DFT results

Crystal, Symmetry, Theory, DOS near EF (about ±0.2 eV) [states/eV per atom], Voigt–Reuss–Hill shear modulus [GPa], VRH Young's modulus [GPa], C11 [GPa], C12 [GPa], C13 [GPa]
Y3Sb2Se, #164, DFT-PBEsol, 0.309, 42.04, 105.2, 122.1, 35.24, 53.63